First-principles data

- Ba2PrSbO6 [R-3]: hybrid DFT (HSE06) magnetic moment 0.2 μB per atom
- Cs2AuBr7 [I4/mmm]: r2SCAN+D3(BJ)+SOC (remark: doubtful) directionally averaged hole effective mass (harmonic mean) 1.169 m_0
- CaMgNbN3 [C2]: hybrid DFT (HSE06) (remark: doubtful: it includes the strain energy of another functional's geometry) excess enthalpy over a mechanical mixture of C2/c Ca2NbN3 and C2/c Mg2NbN3 72.66 meV per atom
- Ba5Nb4O15 [P-3m1], Ni substituting for Nb (3-fold site), 1 in 4: DFT (PBEsol) substitution energy 9.9 eV
- cotunnite lead chloride [Pnma], (001) surface, 5.0 Å thick layer: DFT (PBEsol) VBM depth below vacuum 7.2 eV
- Cu2CdSiS4 [Pmn21], Ta substituting for Cu, 1 in 8: r2SCAN+rVV10 total magnetic moment per cell 1.926 Bohr magnetons, highest spin magnetic moment among all atomic sites 0.758 Bohr magnetons
- HfZr2TiN2 [Amm2]: MACE-MPA-0 (machine-learned potential) (remark: without LO-TO splitting) highest optical phonon frequency at Γ 501 cm^-1
- Rb2KAu3Bi2 [R-3m], neutral Bi_i, 32-atom host supercell, chemical potentials taken from the elemental phases: LAK (remark: doubtful: it includes the strain energy of another functional's geometry) defect formation energy 2.3 eV